First-principles data

According to r2SCAN+rVV10, non-crystalline lanthanum aluminum oxide (Al/(La+Al) = 0.48) (remark: a learned potential made the glass; this method failed its lab check; its conductivities tend to be low) has an Allen-Feldman thermal conductivity at 300 K of 0.778 W m⁻¹ K⁻¹ and a heat diffusivity at 300 K of 0.361 mm²/s. At the r2SCAN+rVV10 level, amorphous Si60Al40 oxynitride with 11% N (remark: a learned potential made the glass; this method failed its lab check; its conductivities tend to be low) shows an Allen-Feldman thermal conductivity at 300 K of 1.04 W m⁻¹ K⁻¹ and a heat diffusivity at 300 K of 0.538 mm²/s. At the r2SCAN+rVV10 level, non-crystalline lanthanum aluminum oxide (Al/(La+Al) = 0.35) (remark: a learned potential made the glass; this method failed its lab check; its conductivities tend to be low) shows an Allen-Feldman thermal conductivity at 300 K of 0.734 W m⁻¹ K⁻¹ and a heat diffusivity at 300 K of 0.346 mm²/s. According to r2SCAN+rVV10, non-crystalline As–Sb–Se (15 at.% As, 19 at.% Sb and 66 at.% Se) (remark: a learned potential made the glass; this method failed its lab check; its conductivities tend to be low) has an Allen-Feldman thermal conductivity at 300 K of 0.156 W m⁻¹ K⁻¹ and a heat diffusivity at 300 K of 0.116 mm²/s. At the r2SCAN+rVV10 level, amorphous Sb38As22Te40 (remark: a learned potential made the glass; this method failed its lab check; its conductivities tend to be low) shows an Allen-Feldman thermal conductivity at 300 K of 0.158 W m⁻¹ K⁻¹ and a heat diffusivity at 300 K of 0.128 mm²/s. At the r2SCAN+rVV10 level, non-crystalline Ge–Se–S (40 at.% Ge, 39 at.% Se and 21 at.% S) (remark: a learned potential made the glass; this method failed its lab check; its conductivities tend to be low) shows an Allen-Feldman thermal conductivity at 300 K of 0.182 W m⁻¹ K⁻¹ and a heat diffusivity at 300 K of 0.129 mm²/s. At the r2SCAN+rVV10 level, amorphous C58H37Si5 at 2.459 g/cm³ (remark: a learned potential made the glass; the glass is under strong stress; this method failed its lab check; its conductivities tend to be low) shows an Allen-Feldman thermal conductivity at 300 K of 1.28 W m⁻¹ K⁻¹ and a heat diffusivity at 300 K of 0.627 mm²/s. According to r2SCAN+rVV10, non-crystalline SiPYOx (Si:P:Y = 62:30:8) (remark: a learned potential made the glass; this method failed its lab check; its conductivities tend to be low) has an Allen-Feldman thermal conductivity at 300 K of 0.749 W m⁻¹ K⁻¹ and a heat diffusivity at 300 K of 0.430 mm²/s. According to r2SCAN+rVV10, non-crystalline La2O3-Nb2O5-B2O3-SiO2-MgO (19.4 mol% B2O3, 8.1 mol% SiO2, 6.6 mol% La2O3 and 3.5 mol% Nb2O5, balance MgO) (remark: a learned potential made the glass; this method failed its lab check; its conductivities tend to be low) has an Allen-Feldman thermal conductivity at 300 K of 0.883 W m⁻¹ K⁻¹ and a heat diffusivity at 300 K of 0.369 mm²/s. According to r2SCAN+rVV10, non-crystalline Ge–As–Te–Se (11 at.% Ge, 14 at.% As, 27 at.% Te and 48 at.% Se) (remark: a learned potential made the glass; this method failed its lab check; its conductivities tend to be low) has an Allen-Feldman thermal conductivity at 300 K of 0.125 W m⁻¹ K⁻¹ and a heat diffusivity at 300 K of 0.101 mm²/s. According to r2SCAN+rVV10, amorphous Hf48Y26Al20Zr6 oxide (remark: a learned potential made the glass; this method failed its lab check; its conductivities tend to be low) has an Allen-Feldman thermal conductivity at 300 K of 0.869 W m⁻¹ K⁻¹ and a heat diffusivity at 300 K of 0.349 mm²/s. According to r2SCAN+rVV10, non-crystalline lanthanum yttrium oxide (Y/(La+Y) = 0.39) (remark: a learned potential made the glass; this method failed its lab check; its conductivities tend to be low) has an Allen-Feldman thermal conductivity at 300 K of 0.738 W m⁻¹ K⁻¹ and a heat diffusivity at 300 K of 0.349 mm²/s. According to r2SCAN+rVV10, non-crystalline Si0.2B0.435N0.365:H (15 at.% H, 2.636 g/cm3) (remark: a learned potential made the glass; this method failed its lab check; its conductivities tend to be low) has an Allen-Feldman thermal conductivity at 300 K of 1.21 W m⁻¹ K⁻¹ and a heat diffusivity at 300 K of 0.535 mm²/s. According to r2SCAN+rVV10, non-crystalline LaSiOx (La:Si = 58:42) (remark: a learned potential made the glass; this method failed its lab check; its conductivities tend to be low) has an Allen-Feldman thermal conductivity at 300 K of 0.625 W m⁻¹ K⁻¹ and a heat diffusivity at 300 K of 0.305 mm²/s. According to r2SCAN+rVV10, non-crystalline InGaZnSnOx (In:Ga:Zn:Sn = 53:18:15:14) (remark: a learned potential made the glass; this method failed its lab check; its conductivities tend to be low) has an Allen-Feldman thermal conductivity at 300 K of 0.815 W m⁻¹ K⁻¹ and a heat diffusivity at 300 K of 0.320 mm²/s. At the r2SCAN+rVV10 level, non-crystalline Ge–As–Sb–Se (23 at.% Ge, 18 at.% As, 18 at.% Sb and 41 at.% Se) (remark: a learned potential made the glass; this method failed its lab check; its conductivities tend to be low) shows an Allen-Feldman thermal conductivity at 300 K of 0.155 W m⁻¹ K⁻¹ and a heat diffusivity at 300 K of 0.112 mm²/s. According to r2SCAN+rVV10, non-crystalline Zn-In-O (cation ratio Zn:In = 58:42) (remark: a learned potential made the glass; this method failed its lab check; its conductivities tend to be low) has an Allen-Feldman thermal conductivity at 300 K of 0.806 W m⁻¹ K⁻¹ and a heat diffusivity at 300 K of 0.305 mm²/s. At the r2SCAN+rVV10 level, non-crystalline ZrAlOx (Zr:Al = 70:30) (remark: a learned potential made the glass; this method failed its lab check; its conductivities tend to be low) shows an Allen-Feldman thermal conductivity at 300 K of 1.06 W m⁻¹ K⁻¹ and a heat diffusivity at 300 K of 0.421 mm²/s. At the r2SCAN+rVV10 level, non-crystalline Ge–Sb–Te (45 at.% Ge, 18 at.% Sb and 37 at.% Te) (remark: a learned potential made the glass; this method failed its lab check; its conductivities tend to be low) shows an Allen-Feldman thermal conductivity at 300 K of 0.165 W m⁻¹ K⁻¹ and a heat diffusivity at 300 K of 0.125 mm²/s. According to r2SCAN+rVV10, non-crystalline InSiAlOx (In:Si:Al = 68:26:6) (remark: a learned potential made the glass; this method failed its lab check; its conductivities tend to be low) has an Allen-Feldman thermal conductivity at 300 K of 0.665 W m⁻¹ K⁻¹ and a heat diffusivity at 300 K of 0.287 mm²/s. At the r2SCAN+rVV10 level, non-crystalline ZrTaLaOx (Zr:Ta:La = 63:20:17) (remark: a learned potential made the glass; this method failed its lab check; its conductivities tend to be low) shows an Allen-Feldman thermal conductivity at 300 K of 0.864 W m⁻¹ K⁻¹ and a heat diffusivity at 300 K of 0.363 mm²/s. According to r2SCAN+rVV10, non-crystalline Si–N–O (58 at.% Si, 33 at.% N and 9 at.% O, 2.595 g/cm3) (remark: a learned potential made the glass; this method failed its lab check; its conductivities tend to be low) has an Allen-Feldman thermal conductivity at 300 K of 0.906 W m⁻¹ K⁻¹ and a heat diffusivity at 300 K of 0.487 mm²/s. According to r2SCAN+rVV10, amorphous As19Si18Se45Te18 (remark: a learned potential made the glass; this method failed its lab check; its conductivities tend to be low) has an Allen-Feldman thermal conductivity at 300 K of 0.135 W m⁻¹ K⁻¹ and a heat diffusivity at 300 K of 0.111 mm²/s. According to r2SCAN+rVV10, non-crystalline HfZrLuAlOx (Hf:Zr:Lu:Al = 71:11:10:8) (remark: a learned potential made the glass; this method failed its lab check; its conductivities tend to be low) has an Allen-Feldman thermal conductivity at 300 K of 0.816 W m⁻¹ K⁻¹ and a heat diffusivity at 300 K of 0.328 mm²/s. According to r2SCAN+rVV10, non-crystalline TiTaNbOx (Ti:Ta:Nb = 37:33:30) (remark: a learned potential made the glass; this method failed its lab check; its conductivities tend to be low) has an Allen-Feldman thermal conductivity at 300 K of 0.801 W m⁻¹ K⁻¹ and a heat diffusivity at 300 K of 0.349 mm²/s. According to r2SCAN+rVV10, non-crystalline In–Se–S (6 at.% In, 67 at.% Se and 27 at.% S) (remark: a learned potential made the glass; this method failed its lab check; its conductivities tend to be low) has an Allen-Feldman thermal conductivity at 300 K of 0.131 W m⁻¹ K⁻¹ and a heat diffusivity at 300 K of 0.100 mm²/s. At the r2SCAN+rVV10 level, non-crystalline SiN (atomic ratio Si:N = 65:35, 2.564 g/cm3) (remark: a learned potential made the glass; this method failed its lab check; its conductivities tend to be low) shows an Allen-Feldman thermal conductivity at 300 K of 0.913 W m⁻¹ K⁻¹ and a heat diffusivity at 300 K of 0.498 mm²/s. According to r2SCAN+rVV10, non-crystalline Si-Y-O-N (cation ratio Si:Y = 69:31, N/(N+O) = 0.2) (remark: a learned potential made the glass; this method failed its lab check; its conductivities tend to be low) has an Allen-Feldman thermal conductivity at 300 K of 0.812 W m⁻¹ K⁻¹ and a heat diffusivity at 300 K of 0.399 mm²/s. At the r2SCAN+rVV10 level, amorphous Si oxynitride with 21% N (remark: a learned potential made the glass; this method failed its lab check; its conductivities tend to be low) shows an Allen-Feldman thermal conductivity at 300 K of 0.916 W m⁻¹ K⁻¹ and a heat diffusivity at 300 K of 0.544 mm²/s. According to r2SCAN+rVV10, non-crystalline SiGeSrOx (Si:Ge:Sr = 51:25:24) (remark: a learned potential made the glass; this method failed its lab check; its conductivities tend to be low) has an Allen-Feldman thermal conductivity at 300 K of 0.622 W m⁻¹ K⁻¹ and a heat diffusivity at 300 K of 0.333 mm²/s. At the r2SCAN+rVV10 level, non-crystalline SiLaTiBOx (Si:La:Ti:B = 58:16:15:11) (remark: a learned potential made the glass; this method failed its lab check; its conductivities tend to be low) shows an Allen-Feldman thermal conductivity at 300 K of 0.683 W m⁻¹ K⁻¹ and a heat diffusivity at 300 K of 0.361 mm²/s. According to r2SCAN+rVV10, amorphous Sn62Al38 oxide (remark: a learned potential made the glass; this method failed its lab check; its conductivities tend to be low) has an Allen-Feldman thermal conductivity at 300 K of 0.875 W m⁻¹ K⁻¹ and a heat diffusivity at 300 K of 0.350 mm²/s.